{"compound": "ordered GeSe0.25S0.75", "space_group": "P-1, No. 2", "system": "niobium-for-germanium substitution, alloy with ordered site occupancy, 2i crystallographic site with 3 adjacent sulfur atoms, 2.44 Å away on average", "method": "DD-RSH-CAM", "remark": "less sure for a partly filled d or f shell; a charge may not be stable", "transition level above valence band (+2/+1) [eV]": 0.03, "transition level below conduction band (+2/+1) [eV]": 1.54}
{"compound": "an extra Co atom in amorphous sp²-bonded BN", "system": "mean over cells' lowest sites", "method": "HSE06 on r2SCAN geometries", "remark": "not checked against measurements; the glass is a bond-switching model; charge or spin leaves the guest in some cells", "transition level above valence band (+2/+1) [eV]": 1.39}
{"compound": "interstitial Pd in amorphous Si3N4", "system": "most stable site in each amorphous cell, cell-averaged", "method": "DD-PBE0 on r2SCAN geometries", "remark": "not checked against measurements; a learned potential made the glass; the guest binds to a flaw of the glass in some cells; charge or spin leaves the guest in some cells", "transition level above valence band (0/-1) [eV]": 3.28}
{"compound": "luzonite-type Ga0.75Al0.25As", "system": "interstitial zinc, atomically ordered alloy", "method": "HSE06", "remark": "a lower state may be missing; the guest may have taken a host atom's site; this method missed its lab check", "transition level above valence band (+2/0) [eV]": 0.84, "transition level below conduction band (+2/0) [eV]": 0.83}
{"compound": "rutile germanium(IV) oxide", "space_group": "P4_2/mnm, No. 136", "system": "interstitial copper", "method": "HSE06 + a hydrogenic model with r2SCAN's band mass", "remark": "a lower state may be missing; less sure for a partly filled d or f shell; the host's gap may be too narrow; this method missed its lab check", "transition level above valence band (+1/0) [eV]": 3.75, "transition level below conduction band (+1/0) [eV]": 0.02}
{"compound": "c-diindium trioxide", "system": "rhodium-for-indium substitution, 6-coordinate In site, mean In–O bond length 2.18 Å, spin-only moments 2 μB (charge +2) and 1 μB (charge +1)", "method": "HISS", "remark": "the host itself traps this carrier about as well; this method missed its lab check", "transition level above valence band (+2/+1) [eV]": 0.60, "transition level below conduction band (+2/+1) [eV]": 2.95}
{"compound": "rhombohedral lanthanum aluminium oxide", "space_group": "R-3c, No. 167", "system": "vanadium-for-aluminum substitution, spin-polarized, total moment 0 μB at charge state +2 and 1 μB at charge state +1", "method": "r2SCAN", "remark": "this method missed its lab check", "transition level above valence band (+2/+1) [eV]": 1.39, "transition level below conduction band (+2/+1) [eV]": 3.00}
{"compound": "cristobalite-like germanium(IV) selenide", "space_group": "I-42d, No. 122", "system": "iridium-for-germanium substitution", "method": "HSE06", "remark": "spin-orbit coupling matters here, and is left out; less sure for a partly filled d or f shell; the host's gap may be too narrow", "transition level above valence band (+1/0) [eV]": 0.61, "transition level below conduction band (+1/0) [eV]": 1.83, "transition level above valence band (0/-1) [eV]": 1.18, "transition level below conduction band (0/-1) [eV]": 1.26}